Calculated properties

| Crystal | Space group | Method | Computed lowest direct bandgap [eV] |
|---|---|---|---|
| TaSnN3 | Cc | r²SCAN | 2.82 |